Heusler Pd2SnTm by PBE (remark: 4f moments left out) → magnetic moment 0.0 Bohr magnetons per atom
N3ScSm2 in P-3m1, No. 164 by PBE (remark: 4f moments left out) → magnetic moment 0.0 Bohr magnetons per atom
BrCu6PS5 in R3c, No. 161 by HSE06 → magnetic moment 0.0 Bohr magnetons per atom
GdPaO4 in I41/amd by PBE → magnetic moment 0.0 Bohr magnetons per atom
BaO4Ru in Cc, No. 9 by r2SCAN → magnetic moment 0.0 Bohr magnetons per atom
EuPO3 in P21/c by r2SCAN (remark: the magnetic order is undecided) → magnetic moment 1.4 Bohr magnetons per atom
F10Na3Pb2Tl3 in C2/m, No. 12 by r2SCAN → magnetic moment 0.0 Bohr magnetons per atom
Co3Ni in Pmmn, No. 59 by r2SCAN → magnetic moment 1.5 Bohr magnetons per atom
AgSO4 in Ibam by HSE06 → magnetic moment 0.0 Bohr magnetons per atom
Lu2O5Sr2 in P2_1/m, No. 11 by r2SCAN → magnetic moment 0.0 Bohr magnetons per atom
O6PaScSr2 in I4/m, No. 87 by r2SCAN → magnetic moment 0.0 Bohr magnetons per atom
GeNi2Sn in Pmn2_1, No. 31 by r2SCAN → magnetic moment 0.0 Bohr magnetons per atom
sodium lanthanum sulfide in I4_1/amd, No. 141 by r2SCAN → magnetic moment 0.0 Bohr magnetons per atom
rhombohedral bismuth selenide in R-3m, No. 166 by r2SCAN+D4 → magnetic moment 0.0 Bohr magnetons per atom
Na2O6TeZn2 in C222_1, No. 20 by r2SCAN → magnetic moment 0.0 Bohr magnetons per atom
BeSi3U4 in Pmm2, No. 25 by r2SCAN → magnetic moment 0.0 Bohr magnetons per atom
MgMn19O20 in Pm, No. 6 by r2SCAN+U → magnetic moment 0.1 Bohr magnetons per atom
Cl2KRb in Fm-3m, No. 225 by r2SCAN → magnetic moment 0.0 Bohr magnetons per atom
Mn3Co4SiC in Pmmm by r2SCAN → magnetic moment 1.5 Bohr magnetons per atom
BeCdTe2 in I-42d, No. 122 by r2SCAN → magnetic moment 0.0 Bohr magnetons per atom
AlO6Sc3 in R-3, No. 148 by r2SCAN → magnetic moment 0.0 Bohr magnetons per atom
P4S13 in P1, No. 1 by r2SCAN+D4 → magnetic moment 0.0 Bohr magnetons per atom
Ac2Rb2Te5Zn in C2/m, No. 12 by r2SCAN+rVV10 → magnetic moment 0.0 Bohr magnetons per atom
CoK2O2 in P2_1/c, No. 14 by r2SCAN → magnetic moment 0.0 Bohr magnetons per atom